Crystal  Case  Functional  Remark  Calculated mean energy of the second-lowest impurity band in the gap (above the valence band edge) [eV]  Calculated bottom of the second-lowest impurity band in the gap (above the valence band edge) [eV]  Calculated top of the second-lowest impurity band in the gap (above the valence band edge) [eV]  Filling of the second-lowest impurity band in the gap [%]  Share on Os of the second-lowest impurity band in the gap [%]  Share on Os's neighbors of the second-lowest impurity band in the gap [%]
Os-doped 2H-WS₂ (P63/mmc) with 4.17% of W sites substituted (7.7×10²⁰ cm⁻³)  bulk layered host, neutral dopants in periodic supercell geometry, lattice held at undoped r2SCAN+rVV10 values, site sym. mm2, w/o SOC  TASK on r²SCAN+rVV10 geometries  not checked against measurements  1.40  1.16  1.50  0.0  27  13